DFT results

[r2SCAN on HSE06 geometries] α-quartz SiO2 (space group P3221), P on Si's site next to interstitial O, charge 0, spin 1/2, about C2 symmetry, nucleus: Si with 4 O at 1.61 Å, 3.39 Å from the atom with the most spin: net spin on the atom (in its Voronoi cell) = 0.000 electrons
[r2SCAN on HSE06 geometries] diamond cubic Si (space group Fd-3m), S on Si's site next to interstitial O, charge +1, spin 1/2, about C1 symmetry, nucleus: Si with 4 Si at 2.35 to 2.36 Å, 5.75 Å from the atom with the most spin: net spin on the atom (in its Voronoi cell) = 0.019 electrons
[PBEsol on HSE06 geometries] m-ZrO2, native Zr interstitial (Zr_i), charge -1, spin 1/2, about C1 symmetry, nucleus: Zr with 6 O at 2.13 to 2.48 Å and 2 Zr at 2.63 to 2.67 Å, part of the defect, 2.67 Å from the atom with the most spin: net spin on the atom (in its Voronoi cell) = 0.206 electrons
[DD-PBE0 on HSE06 geometries] β-Si3N4 (space group P63/m), Cr on Si's site, charge +1, spin 1/2, about Cs symmetry, nucleus: Cr with 4 N at 1.77 to 1.79 Å, part of the defect and with the most spin: net spin on the atom (in its Voronoi cell) = 1.175 electrons